{"formula": "V₂Ni₈AlGa", "sg": "No. 2", "xc": "r2SCAN", "mean density of states in a window of roughly ±0.4 eV centred on EF [states/eV per atom]": 0.803, "Voigt–Reuss–Hill shear modulus [GPa]": 79.35, "modulus of elasticity (Hill average) [GPa]": 211.5, "excess enthalpy over a mechanical mixture of C2/m VNi₄Al and C2/m VNi₄Ga [meV per atom]": -2.237, "isotropic Poisson ratio (VRH)": 0.333, "vL (polycrystal) [km/s]": 6.200}
{"formula": "Ti₂Co", "sg": "No. 140", "case": "neutral titanium-site vacancy, 24-atom host supercell", "xc": "r2SCAN", "mean density of states in a window of roughly ±0.4 eV centred on EF [states/eV per atom]": 1.163}
{"formula": "Nb3Ir", "sg": "Pm-3n", "case": "Sb substituting for Nb, 1 in 24", "xc": "r2SCAN", "mean density of states in a window of roughly ±0.4 eV centred on EF [states/eV per atom]": 0.671}
{"formula": "Ag₁₂AlGa₅", "sg": "No. 189", "xc": "WC", "mean density of states in a window of roughly ±0.4 eV centred on EF [states/eV per atom]": 0.308}
{"formula": "SrZn₃", "sg": "No. 12", "case": "lithium atom occupying a zinc lattice site (site 3 of 3), sublattice concentration 1/27", "xc": "HSE06", "mean density of states in a window of roughly ±0.4 eV centred on EF [states/eV per atom]": 0.427}
{"formula": "V₂CS", "sg": "No. 194", "case": "magnesium atom occupying a vanadium lattice site, sublattice concentration 1/16", "xc": "r2SCAN", "mean density of states in a window of roughly ±0.4 eV centred on EF [states/eV per atom]": 0.612}
{"formula": "YIrAsO", "sg": "No. 129", "case": "neutral interstitial nitrogen atom, 32-atom host supercell", "xc": "r2SCAN", "mean density of states in a window of roughly ±0.4 eV centred on EF [states/eV per atom]": 0.197}
{"formula": "Ti₆CoS₂", "sg": "No. 157", "case": "neutral sulfur-site vacancy, 27-atom host supercell", "xc": "HSE06", "mean density of states in a window of roughly ±0.4 eV centred on EF [states/eV per atom]": 0.616}
{"formula": "Ge3Si3C2", "sg": "Pmm2", "xc": "PBEsol+D3", "mean density of states in a window of roughly ±0.4 eV centred on EF [states/eV per atom]": 0.074}
{"formula": "Ti₂NbPd₉", "sg": "No. 123", "case": "neutral palladium-site vacancy (site 3 of 4), 48-atom host supercell", "xc": "r2SCAN+SOC", "mean density of states in a window of roughly ±0.4 eV centred on EF [states/eV per atom]": 1.028}
{"formula": "Ti₃VAl₂C₂", "sg": "No. 164", "case": "phosphorus atom occupying a carbon lattice site (site 3 of 3), doped with 8.33% phosphorus", "xc": "MS-B86bl", "mean density of states in a window of roughly ±0.4 eV centred on EF [states/eV per atom]": 0.461}
{"formula": "WRu₄Al₃", "sg": "No. 139", "case": "cadmium atom occupying an aluminum lattice site (site 1 of 2), sublattice concentration 1/12", "xc": "PBEsol", "mean density of states in a window of roughly ±0.4 eV centred on EF [states/eV per atom]": 0.441}